DFT results

With HSE06, we obtain for Os at the Pd site of monolayer PdSe₂ in the pentagonal phase (free-standing) (remark: such sites, shapes and spins missed their lab check) a total magnetic moment (spin only) in charge state -1 of 1 μB, a d(Os–Se) to the nearest neighbour at q = -1 of 2.42 Å and a Bader net charge on osmium in charge state -1 of 0.32 e. Calculations on an As vacancy near the interface of Al₂O₃ on As-terminated In₀.₅Ga₀.₅As(001) (3.8 Å into the In₀.₅Ga₀.₅As from interface 1, the upper As-terminated (001) face of In₀.₅Ga₀.₅As against Al₂O₃, site bonded to 2 Ga + 2 In) with HSE06 (remark: one site in one model; the defect moves or rebonds away from this site) yield a total spin moment in charge state -3 of 0.00 μB and a shortest Ga···Ga separation across the vacancy, charge state -3 of 2.43 Å. With HSE06, we obtain for interstitial O near SiO₂ on the (0001)/(000-1) faces of 4H-SiC, model 3 (4.6 Å inside 4H-SiC at interface 1 with SiO₂ (Si face, (0001)), bonds to 1 C plus 1 Si in the 0 charge state and to 3 Si in the -2 charge state) (remark: one site in one model) a total spin moment in charge state 0 of 0.00 μB, a shortest bond distance from the O atom, to a neighbouring C, charge state 0 of 1.389 Å and an IAO charge of the O atom, charge state 0 of -0.67 e. With HSE06, we obtain for interstitial H near the interface of Al2SiO5 on GaN(0001) (2.4 Å into the GaN from interface 2, the N face, (000-1), of GaN against Al2SiO5, bonded to 1 Ga + 1 N at charge +1, bonded to 2 Ga at charge -1) (remark: one site in one model) a total spin moment in charge state -1 of 0.00 μB, a shortest bond distance from the H atom, to a neighbouring Ga, charge state -1 of 1.723 Å and an IAO charge of the H atom, charge state -1 of -0.23 e. Calculations on a Ga vacancy near the HfO₂/GaAs(110) interface (GaAs side of interface 2, 5.0 Å in, lower GaAs (110) face against HfO₂, 4 As first neighbours) with HSE06 (remark: one site in one model; the defect moves or rebonds away from this site) yield a total spin moment in charge state 0 of 1 μB, a shortest As···As separation across the vacancy, charge state 0 of 2.48 Å and a Hirshfeld spin moment of the Ga atom carrying the most spin, charge state 0 of 0.19 μB. Calculations on a Se vacancy near the interface of amorphous Al2O3 on monolayer WSe2 (1.6 Å into the monolayer WSe2 from interface 1, at a site bonded to 3 W) with HSE06+D3(BJ) (remark: one site in one model) yield a total spin moment in charge state -1 of 1 μB, a shortest W···W separation across the vacancy, charge state -1 of 2.97 Å and a Hirshfeld spin moment of the W atom carrying the most spin, charge state -1 of 0.59 μB. Calculations on interstitial-type Ag defect near the boundary of non-crystalline HfO₂ on non-crystalline InGaZn₄O₇ (in a-InGaZn₄O₇, 3.7 Å from interface 2, nearest neighbours 4 O (q = +5) and 3 O + 3 Zn (q = +1)) with HSE06 (remark: one site in one model; the defect moves or rebonds away from this site; its depth differs with its charge) yield a total spin moment in charge state +3 of 0.00 μB, a shortest bond distance from the Ag atom, to a neighbouring O, charge state +3 of 2.283 Å and an IAO charge of the Ag atom, charge state +3 of 0.68 e. With HSE06, we obtain for an O vacancy with 2 N in place of 2 O beside it near the interface of amorphous HfO2 on amorphous Al2O3 (0.1 Å into the amorphous Al2O3 from interface 1) (remark: one site in one model) a total spin moment in charge state +2 of 0.00 μB.